Within r2SCAN on HSE06 geometries, a nearest-neighbor B_Al–Sc_Al pair in AlN (charge -1, spin 1/2, about C1 symmetry, nucleus: N with 4 Al at 1.88 to 1.93 Å, 3.54 Å from the atom with the most spin) is found to have a ¹⁴N quadrupole coupling constant e²qQ/h of 0.31 MHz and an integrated spin magnetization in the atom's Voronoi volume of 0.059 electrons.